1. Al5Co2 (P63/mmc), Ge_Al center (next to 10 Al and 3 Co), 1 in 20: DFT-PBEsol energy of substitution 0.63 eV